First-principles data

compound & case & method & remark & result \\
\hline
gaseous SiCl3(OAc) & name: (acetato)trichlorosilane & G0W0@ωB97X-D3(BJ)//ωB97X-D3(BJ) & - & binding energy of occupied level 7 (counted from the highest, with levels of like energy grouped) 13.1 eV; binding energy of occupied level 8 (counted from the highest, with levels of like energy grouped) 14.1 eV; binding energy of occupied level 9 (counted from the highest, with levels of like energy grouped) 14.4 eV; binding energy of occupied level 10 (counted from the highest, with levels of like energy grouped) 14.9 eV; binding energy of occupied level 11 (counted from the highest, with levels of like energy grouped) 15.2 eV; binding energy of occupied level 12 (counted from the highest, with levels of like energy grouped) 15.3 eV \\
gaseous PdF(acac) & name: (acetylacetonato)fluoropalladium & G0W0@ωB97X-D3(BJ)//ωB97X-D3(BJ) & not checked against measurements & binding energy of occupied level 7 (counted from the highest, with levels of like energy grouped) 11.9 eV; binding energy of occupied level 8 (counted from the highest, with levels of like energy grouped) 12.7 eV; binding energy of occupied level 9 (counted from the highest, with levels of like energy grouped) 13.5 eV; binding energy of occupied level 10 (counted from the highest, with levels of like energy grouped) 13.6 eV; binding energy of occupied level 11 (counted from the highest, with levels of like energy grouped) 13.9 eV; binding energy of occupied level 12 (counted from the highest, with levels of like energy grouped) 14.4 eV \\
gaseous WCl2Br2 & name: dibromodichlorotungsten & G0W0@ωB97X-D3(BJ)//ωB97X-D3(BJ) & not checked against measurements & binding energy of occupied level 7 (counted from the highest, with levels of like energy grouped) 12.5 eV; binding energy of occupied level 8 (counted from the highest, with levels of like energy grouped) 12.8 eV; binding energy of occupied level 9 (counted from the highest, with levels of like energy grouped) 13.1 eV; binding energy of occupied level 10 (counted from the highest, with levels of like energy grouped) 13.2 eV; binding energy of occupied level 11 (counted from the highest, with levels of like energy grouped) 13.5 eV; binding energy of occupied level 12 (counted from the highest, with levels of like energy grouped) 13.7 eV \\
gaseous AlMe2(OH2) & name: aquadimethylaluminium & G0W0@ωB97X-D3(BJ)//ωB97X-D3(BJ) & not checked against measurements & binding energy of occupied level 7 (counted from the highest, with levels of like energy grouped) 13.5 eV; binding energy of occupied level 8 (counted from the highest, with levels of like energy grouped) 15.1 eV; binding energy of occupied level 9 (counted from the highest, with levels of like energy grouped) 17.5 eV; binding energy of occupied level 10 (counted from the highest, with levels of like energy grouped) 20.9 eV; binding energy of occupied level 11 (counted from the highest, with levels of like energy grouped) 21.4 eV; binding energy of occupied level 12 (counted from the highest, with levels of like energy grouped) 34.5 eV \\
gaseous CH2FCH2F & name: 1,2-difluoroethane & G0W0@ωB97X-D3(BJ)//ωB97X-D3(BJ) & - & binding energy of occupied level 7 (counted from the highest, with levels of like energy grouped) 18.3 eV; binding energy of occupied level 8 (counted from the highest, with levels of like energy grouped) 18.3 eV \\
gaseous BMe(OMe) & name: methoxo(methyl)boron & G0W0@ωB97X-D3(BJ)//ωB97X-D3(BJ) & not checked against measurements & binding energy of occupied level 7 (counted from the highest, with levels of like energy grouped) 14.3 eV; binding energy of occupied level 8 (counted from the highest, with levels of like energy grouped) 14.5 eV; binding energy of occupied level 9 (counted from the highest, with levels of like energy grouped) 16.2 eV; binding energy of occupied level 10 (counted from the highest, with levels of like energy grouped) 17.9 eV; binding energy of occupied level 11 (counted from the highest, with levels of like energy grouped) 22.6 eV; binding energy of occupied level 12 (counted from the highest, with levels of like energy grouped) 23.4 eV \\
gaseous SnMeI2 & name: diiodo(methyl)tin & G0W0@ωB97X-D3(BJ)//ωB97X-D3(BJ) & not checked against measurements & binding energy of occupied level 7 (counted from the highest, with levels of like energy grouped) 11.0 eV; binding energy of occupied level 8 (counted from the highest, with levels of like energy grouped) 11.1 eV; binding energy of occupied level 9 (counted from the highest, with levels of like energy grouped) 11.3 eV; binding energy of occupied level 10 (counted from the highest, with levels of like energy grouped) 11.5 eV; binding energy of occupied level 11 (counted from the highest, with levels of like energy grouped) 14.8 eV; binding energy of occupied level 12 (counted from the highest, with levels of like energy grouped) 15.0 eV \\
gaseous W(PF3)2 & name: bis(trifluorophosphine)tungsten & G0W0@ωB97X-D3(BJ)//ωB97X-D3(BJ) & not checked against measurements & binding energy of occupied level 7 (counted from the highest, with levels of like energy grouped) 13.7 eV; binding energy of occupied level 8 (counted from the highest, with levels of like energy grouped) 15.2 eV; binding energy of occupied level 9 (counted from the highest, with levels of like energy grouped) 15.6 eV; binding energy of occupied level 10 (counted from the highest, with levels of like energy grouped) 16.7 eV; binding energy of occupied level 11 (counted from the highest, with levels of like energy grouped) 17.6 eV; binding energy of occupied level 12 (counted from the highest, with levels of like energy grouped) 18.3 eV \\
gaseous BCl2(dmae) & name: dichloro(2-dimethylaminoethoxy)borane & G0W0@ωB97X-D3(BJ)//ωB97X-D3(BJ) & - & binding energy of occupied level 7 (counted from the highest, with levels of like energy grouped) 13.0 eV; binding energy of occupied level 8 (counted from the highest, with levels of like energy grouped) 14.0 eV; binding energy of occupied level 9 (counted from the highest, with levels of like energy grouped) 14.1 eV; binding energy of occupied level 10 (counted from the highest, with levels of like energy grouped) 14.4 eV; binding energy of occupied level 11 (counted from the highest, with levels of like energy grouped) 14.5 eV; binding energy of occupied level 12 (counted from the highest, with levels of like energy grouped) 15.2 eV \\
gaseous CF2ClCF2Cl & name: 1,2-dichlorotetrafluoroethane & G0W0@ωB97X-D3(BJ)//ωB97X-D3(BJ) & - & binding energy of occupied level 7 (counted from the highest, with levels of like energy grouped) 16.0 eV; binding energy of occupied level 8 (counted from the highest, with levels of like energy grouped) 16.2 eV; binding energy of occupied level 9 (counted from the highest, with levels of like energy grouped) 16.4 eV; binding energy of occupied level 10 (counted from the highest, with levels of like energy grouped) 17.0 eV; binding energy of occupied level 11 (counted from the highest, with levels of like energy grouped) 17.6 eV; binding energy of occupied level 12 (counted from the highest, with levels of like energy grouped) 19.0 eV \\
gaseous Ir(OAc)2 & name: bis(acetato)iridium & G0W0@ωB97X-D3(BJ)//ωB97X-D3(BJ) & not checked against measurements & binding energy of occupied level 7 (counted from the highest, with levels of like energy grouped) 9.5 eV; binding energy of occupied level 8 (counted from the highest, with levels of like energy grouped) 11.4 eV; binding energy of occupied level 9 (counted from the highest, with levels of like energy grouped) 11.8 eV; binding energy of occupied level 10 (counted from the highest, with levels of like energy grouped) 12.0 eV; binding energy of occupied level 11 (counted from the highest, with levels of like energy grouped) 12.3 eV; binding energy of occupied level 12 (counted from the highest, with levels of like energy grouped) 12.6 eV \\
gaseous IrH(PF3)3 & name: hydridotris(trifluorophosphine)iridium & G0W0@ωB97X-D3(BJ)//ωB97X-D3(BJ) & not checked against measurements & binding energy of occupied level 7 (counted from the highest, with levels of like energy grouped) 15.8 eV; binding energy of occupied level 8 (counted from the highest, with levels of like energy grouped) 16.0 eV; binding energy of occupied level 9 (counted from the highest, with levels of like energy grouped) 16.1 eV; binding energy of occupied level 10 (counted from the highest, with levels of like energy grouped) 16.6 eV; binding energy of occupied level 11 (counted from the highest, with levels of like energy grouped) 16.8 eV; binding energy of occupied level 12 (counted from the highest, with levels of like energy grouped) 17.8 eV \\